DFT results

Within GW (G₀W₀@PBEsol), CsCl-type iron monosilicide (at 6 GPa) is found to have a density of states within about 0.2 eV of the Fermi level of 0.074 states/eV per atom.
Within revTPSS, PtCu3 (Pmm2, No. 25) is found to have a density of states within about 0.2 eV of the Fermi level of 0.325 states/eV per atom and a mean Fermi velocity of 6.481 10⁵ m/s.
Pt5Mg (Cmmm, No. 65) was studied in HSE06, where its density of states within about 0.2 eV of the Fermi level equals 0.511 states/eV per atom.
InZnNb4Hf4 (Cmmm, No. 65) was studied in PBEsol, where its density of states within about 0.2 eV of the Fermi level equals 0.952 states/eV per atom.
NbSi2 (niobium disilicide) (Cmcm, No. 63) was studied in r2SCAN, where its density of states within about 0.2 eV of the Fermi level equals 0.379 states/eV per atom.
Cu2ZrSc (P4mm, No. 99) was studied in PBEsol, where its density of states within about 0.2 eV of the Fermi level equals 0.873 states/eV per atom, its mean Fermi velocity equals 2.785 10⁵ m/s, its shear modulus (Hill average) equals 45.93 GPa, its Young's modulus (Hill average) equals 120.3 GPa, its elastic constant C11 equals 147.0 GPa and its elastic constant C12 equals 81.15 GPa.
Co3YB2 (P6/mmm, No. 191) (at 15 GPa) was studied in HSEsol, where its density of states within about 0.2 eV of the Fermi level equals 0.290 states/eV per atom.
AlAg4 (Immm, No. 71) was studied in r2SCAN, where its density of states within about 0.2 eV of the Fermi level equals 0.232 states/eV per atom.
InY3O (Pm-3m, No. 221) was studied in WC, where its density of states within about 0.2 eV of the Fermi level equals 0.549 states/eV per atom, its shear modulus (Hill average) equals 51.11 GPa, its Young's modulus (Hill average) equals 128.6 GPa, its elastic constant C11 equals 157.3 GPa, its elastic constant C12 equals 54.33 GPa and its elastic constant C44 equals 50.85 GPa.
Within LDA+SOC, Pd3Ti2Mg (P4/mmm, No. 123) is found to have a density of states within about 0.2 eV of the Fermi level of 1.018 states/eV per atom.
SnGe4C (P3m1) was studied in LDA, where its density of states within about 0.2 eV of the Fermi level equals 0.214 states/eV per atom, its shear modulus (Hill average) equals 40.87 GPa, its Young's modulus (Hill average) equals 104.3 GPa, its elastic constant C11 equals 119.9 GPa, its elastic constant C12 equals 56.43 GPa and its elastic constant C13 equals 42.66 GPa.
Ca2Rh3As (R-3m) was studied in HSE12s, where its density of states within about 0.2 eV of the Fermi level equals 0.382 states/eV per atom, its shear modulus (Hill average) equals 52.96 GPa, its Young's modulus (Hill average) equals 139.6 GPa, its elastic constant C11 equals 211.4 GPa, its elastic constant C12 equals 68.83 GPa and its elastic constant C13 equals 91.63 GPa.